amorphous HfO$_{2}$ film surface with an areal OH density of 6.7/nm², reaction O-H* + HfCpCl3 → O-HfCl3* + CpH (HfCpCl3 = trichloro(cyclopentadienyl)hafnium) at a full inhibitor layer of acetylacetone (enol) (bound by Hacac + OH* → C5H7O2* + H2O; 3.3 per nm²), 1.19 nm² surface unit cell by rev-vdW-DF2//r2SCAN+rVV10 (remark: not checked against measurements; a surface atom is drawn up, over an unknown barrier; an unconfirmed saddle; one patch of a glass that a learned potential made) → TS energy relative to separated reactants 1.75 eV, inhibitor-induced shift in transition-state energy (inhibited minus uninhibited surface, each at its best site) 2.65 eV
bare W(110) surface, reaction Hf(NMe2)4 → C8H23HfN4* + H* (by C-H scission; Hf(NMe2)4 = tetrakis(dimethylamido)hafnium) at a full inhibitor layer of aniline (bound by aniline → C6H6N* + ½ H2; 2.7 per nm²), less one molecule per cell,, 1.48 nm² surface unit cell by rev-vdW-DF2//r2SCAN+rVV10 (remark: not checked against measurements) → TS energy relative to separated reactants -0.16 eV, activation barrier from the adsorbed state 0.72 eV, inhibitor-induced shift in transition-state energy (inhibited minus uninhibited surface, each at its best site) 2.88 eV, adsorbed-product state energy with respect to the isolated reactants -1.37 eV
bare Mo(110), reaction [C5H7O2]* + MoO2Br2 → Br* + [C5H7O2]MoO2Br* at a full inhibitor layer of acetylacetone (enol) (bound by Hacac → C5H7O2* + ½ H2; 3.3 per nm²), 1.54 nm² cell by rev-vdW-DF2//r2SCAN+rVV10 (remark: not checked against measurements; from a constrained structure, not a true saddle; the true top may be higher) → TS energy relative to separated reactants 0.62 eV
bare (100) face of TiN, reaction [C6H5N]H* + LaCp3 → [C6H5N]La(C5H5)2* + CpH (LaCp3 = tris(cyclopentadienyl)lanthanum) at a full inhibitor layer of aniline (bound by aniline → C6H6N* + ½ H2; 4.5 per nm²), less one molecule per cell,, 1.78 nm² surface unit cell by r2SCAN+rVV10 (remark: not checked against measurements; from a constrained structure, not a true saddle) → TS energy relative to separated reactants 2.06 eV, activation barrier from the adsorbed state 3.02 eV
bare Ru(0001) surface, reaction HfCl4 → HfCl3* + Cl* at a full inhibitor layer of 1,3-diisopropylimidazol-2-ylidene (bound by IiPr → C9H15N2* + ½ H2; 1.9 per nm²), 1.57 nm² surface unit cell by optB88-vdW//r2SCAN+rVV10 (remark: not checked against measurements; an unconfirmed saddle; the inhibitors move aside, over an unknown barrier) → TS energy relative to separated reactants 0.97 eV, activation barrier from the adsorbed state 1.57 eV, inhibitor-induced shift in transition-state energy (inhibited minus uninhibited surface, each at its best site) 3.21 eV
bare Cu(100) surface, reaction Ru(EtCp)2 → C14H17Ru* + H* (by C-H scission; Ru(EtCp)2 = bis(ethylcyclopentadienyl)ruthenium) at a full inhibitor layer of butanethiol (bound by BuSH → C4H9S* + ½ H2; 5.9 per nm²), 1.01 nm² surface unit cell by r2SCAN+rVV10 (remark: not checked against measurements; a surface atom is drawn up, over an unknown barrier; from a constrained structure, not a true saddle; its electronic state is in doubt) → TS energy relative to separated reactants 4.09 eV, inhibitor-induced shift in transition-state energy (inhibited minus uninhibited surface, each at its best site) 4.22 eV
wurtzite CoO(0001) with 5.7 bridging OH per nm² (a model of cobalt's native oxide), reaction HfCl4 → HfCl3* + Cl* at a full inhibitor layer of 3-hexyne (bound by hexyne + H* → C6H11*; 2.8 per nm²), less one molecule per cell,, 1.40 nm² cell by rev-vdW-DF2//r2SCAN+rVV10 (remark: not checked against measurements; this method nearly closes the oxide's gap) → TS energy relative to separated reactants -2.49 eV, activation barrier from the adsorbed state 0.11 eV, inhibitor-induced shift in transition-state energy (inhibited minus uninhibited surface, each at its best site) -0.14 eV, adsorbed-product state energy with respect to the isolated reactants -2.57 eV
amorphous SiO$_{2}$ film surface with an areal OH density of 4.1/nm², reaction O-H* + Ru(EtCp)2 → O-Ru(EtCp)* + EtCpH (Ru(EtCp)2 = bis(ethylcyclopentadienyl)ruthenium) at a full inhibitor layer of benzoic acid (bound by PhCOOH + OH* → C7H5O2* + H2O; 3.4 per nm²), less one molecule per cell,, 1.45 nm² surface unit cell by HSE06-D3(BJ)//r2SCAN+rVV10 (remark: not checked against measurements; one patch of a glass that a learned potential made; the slab has a lower form) → TS energy relative to separated reactants 2.84 eV, activation barrier from the adsorbed state 4.10 eV, adsorbed-product state energy with respect to the isolated reactants 2.16 eV, reaction energy from the separated reactants to the separated products 2.39 eV